Calculated properties

(100) tetragonal ScRhAu₂ surface (space group I4/mmm), 3.9-Å-thick slab by HSE12 => workfunction 4.2 eV
tetragonal TiNb₄Ge₃ (space group I4/mcm) by DFT (PBEsol) => lowest zone-center optical phonon frequency (negative if imaginary) 86.14 1/cm
trigonal Hf₅S₂Se₆Te₂ (space group P3m1), neutral Te vacancy (V_{Te}) (site 2 of 2), 45-atom host supercell, chemical potentials taken from the elemental phases by HSE06+D3(BJ) (remark: doubtful: it includes the strain energy of another functional's geometry) => energy of formation 3.5 eV
monoclinic InGa₄Al₃P₈ (space group Pm), Sn at the Ga position (Sn_{Ga}) (site 3 of 3), site fraction 1/8 by WC (remark: doubtful: it includes the strain energy of another functional's geometry) => substitution energy 1.5 eV